Computed values

* CuHgCdZnAlTe5 (P1): r2SCAN+rVV10 shear modulus 20 GPa, Young's modulus 53 GPa